Simulation summary

Within RPBE ΔSCF on r²SCAN+rVV10 geometries, a surface O atom (bonded to 3 Ti; 0.1 Å below the adsorbate-free surface's top heavy atom) beside reacted 1,3-dimethylimidazol-2-ylidene (turned into C5H9N2 (with H from the slab, with no bond to the surface)) on O-terminated TiN(111) (1 ML of O on the sites of the next N layer, with H on one third of the O atoms) (coverage 1.08 per nm²) (remark: its lab check passed, but had no case like this; an idealized termination; other products may be lower; the hole is probably overscreened in this small cell) is found to have an O 1s binding energy (referenced to the Fermi level, calibrated to one measured line) of 529.99 eV.
Within B2GP-PLYP-D3(BJ)//ωB97X-D3(BJ), gaseous WCl5(SH) (name: pentachloro(sulfanyl)tungsten) (remark: not checked against measurements) is found to have a vertical ionisation energy (VIE) of 9.95 eV, an adiabatic IP of 9.13 eV, an adiabatic electron affinity Eea of 3.83 eV and an E(neutral) − E(anion) at the anion's equilibrium geometry of 3.96 eV.
SiCl4 on Ge(111) whose top Ge atoms each carry one Cl (coverage 0.80 per nm², intact) was studied in r²SCAN+rVV10, where its substrate deformation energy E_def,sub equals 0.00 eV, its molecular deformation energy on adsorption equals 0.00 eV, its adsorbate-surface interaction energy E_int at the adsorbed geometry equals -0.29 eV, its nonlocal dispersion component of E_ads equals -0.22 eV, its adsorption-induced change in zero-point energy equals 0.01 eV and its highest harmonic wavenumber of the adsorbate equals 615 cm⁻¹.
interstitial H in amorphous Ga-Zn-O with an Ga/Zn atomic ratio of 1/2 (156-atom sample no. 7) was studied in HISS + transition-state theory with r²SCAN prefactors (remark: a learned potential made the glass; the activation energy is too high, to judge by measurements), where its common logarithm of the defect's diffusion coefficient in cm² s⁻¹, charge state +1, 100 °C equals -22.0, its common logarithm of the defect's diffusion coefficient in cm² s⁻¹, charge state +1, 200 °C equals -17.7, its common logarithm of the defect's diffusion coefficient in cm² s⁻¹, charge state +1, 300 °C equals -14.8 and its common logarithm of the defect's diffusion coefficient in cm² s⁻¹, charge state +1, 400 °C equals -12.8.
Within r²SCAN+rVV10, monolayer In2Se3 with the α-In2Se3-type structure (at -4% biaxial strain, uniform polarization reversal at fixed lattice, starting with the fourfold metal below and sixfold above, s is the path length over all atoms) (remark: not checked against measurements) is found to have a height of the middle anion above the metals' mean at s = 0.39 Å of 0.37 Å, a height of the middle anion above the metals' mean at s = 0.9 Å of 0.32 Å, a height of the middle anion above the metals' mean at s = 1.31 Å of 0.25 Å, a height of the middle anion above the metals' mean at s = 1.72 Å of 0.16 Å, a height of the middle anion above the metals' mean at s = 2.18 Å of 0.05 Å and a height of the middle anion above the metals' mean at s = 2.59 Å of 0.00 Å.
Within r²SCAN+rVV10, the band of the antisymmetric Mo-O stretch of O bonded to Mo (one mode per cell) at the reacting site after the step O-H* + MoO2Cl2 → O-MoO2Cl* + HCl on hydroxylated MgO(111), with 13.1 bridging OH per nm² (0.9 nm² cell) (remark: not checked against measurements; the product may have lower forms) is found to have an IR band intensity per simulation cell (electric field along the surface normal) of 0.0 km/mol.
carbon interstitial impurity at the Σ75 asymmetric boundary in bcc molybdenum ((3 -4 0)/(2 -11 10), 52.2° misorientation) (site ranked 42 of 140 from the most stable by a learned potential, 0.67 solute atoms per nm²) was studied in r²SCAN + Landauer transport (remark: this method missed its lab check on pure metals' clean boundaries), where its solute contribution to the specific grain boundary resistance equals 0.030 fΩ m², its areal resistance equals 0.975 fΩ m², its electron reflection coefficient R (mean), (3 -4 0) side incidence equals 53.8 %, its electron reflection coefficient R (mean), (2 -11 10) side incidence equals 53.1 % and its Landauer conductance divided by cross-sectional area equals 0.5482 ×10¹⁵ S/m².
C2H5* dissociation to C2H4* + H* over the Ru/Si-terminated CsCl-type RuSi(110) slab was studied in rev-vdW-DF2, where its C-H separation at the saddle point for the dissociating bond equals 1.54 angstrom, its imaginary frequency of the transition state (magnitude, rigid slab) equals 771 cm⁻¹, its Bader charge on the adsorbate in the transition state (net) equals -0.11 e and its change in forward activation energy on including zero-point energy equals -0.14 eV.